Simulation summary

ordered PtS0.25Se1.5Te0.25 (space group Cm), neutral V_Pt (site 3 of 4), 24-atom supercell
functional: r²SCAN
density of states within about 0.4 eV of the Fermi level: 0.452 states/eV per atom

CsCaSbBr6 (space group P312), (11-20) surface, 11.0 Å film
functional: r²SCAN
surface energy: 0.18 J/m2

RbTlI2 (space group R-3m), (10-10) surface, 8.7 Å film
functional: GGA-PBEsol
surface energy: 0.19 J/m2

In8AuNi3 (space group Ibam)
functional: HSE06
volume: 19.4 Å³/atom

Ni9Ti2Zr(0001) surface (space group R-3m), 18.7 Å slab
functional: HSE12s
calculated band gap: 0.00 eV

NiAuIn2 (space group P-3m1)
functional: GGA-PBEsol
volume: 19.3 Å³/atom

Ba6Pt2Au (space group P-31m), (10-10) surface, 13.7 Å film
functional: WC
work function: 1.10 eV

Al2Ga5As6Sb (space group R3m), neutral Sb_i, 42-atom supercell
functional: r2SCAN+D3(BJ)
remark: doubtful: the moment doesn't fit the electron count, so bands are partly filled on this k-mesh
net spin moment of the cell: 0.698 μB
largest spin moment on one atom: 0.168 μB

VMg2I6 (space group P-31m), neutral Vac_I, 27-atom supercell
functional: HISS
remark: doubtful
calculated widest gap near the Fermi level: 2.443 eV

ErFe2B2 (space group I4/mmm), (100) surface, 3.6 Å film
functional: PBEsol+DMFT
largest lasting moment of a d shell in the paramagnet: 1.502 μB
largest instantaneous moment of a d shell: 2.188 μB
mass enhancement of the quasiparticles: 3.346

CaIr2SiGe (space group I4mm), (100) surface, 6.2 Å film
functional: GGA-PBEsol
density of states within about 0.2 eV of the Fermi level: 0.625 states/eV per atom

Pt2TiSe3Te3 (space group P3m1), Bi_Te (site 3 of 3), sublattice concentration 1/12
functional: optPBE-vdW
density of states within about 0.4 eV of the Fermi level: 0.508 states/eV per atom
spin polarisation near the Fermi level: 20.38 %
net spin moment of the cell: 1.311 μB
largest spin moment on one atom: 0.320 μB

ordered Hf0.5Ti0.5As0.5P0.5 (space group P-6m2)
functional: HSE06
remark: doubtful: it includes the strain energy of another functional's geometry
formation energy: -1.30 eV/atom

ordered MoSe0.5Te1.5 (space group Cm)
functional: HISS
calculated band gap: 1.23 eV

VTiS3 (space group P2_1/m), Sb_S (4-fold site), sublattice concentration 1/18
functional: r2SCAN+SOC
density of states within about 0.4 eV of the Fermi level: 0.627 states/eV per atom

WYN3 (space group R3c), neutral V_Y, 40-atom supercell
functional: r²SCAN
mean outward shift of the defect site's first shell of neighbours: 0.128 Å
largest shift of a host atom: 0.145 Å